crystal & space group & case & functional & result \\
\hline
K2SiF2Cl4 & C2/m & - & SevenNet-0 (machine-learned potential) & ΔH_f -2.09 eV per atom \\
Ag2Cu3Al2 & C2/m & - & DFT-r2SCAN & average nearest-neighbor distance around Ag (CN = 13) 2.846 Å \\
K2TlGaSe6 & Cm & - & GW (G₀W₀@HSE06) & theoretical energy band gap 0.85 eV \\
ordered Cd0.8Mg0.2S0.8Se0.2 & R3m & +2.4% (11-20) biaxial strain & DFT-PBEsol & cell volume per atom 25.5 Å3/atom \\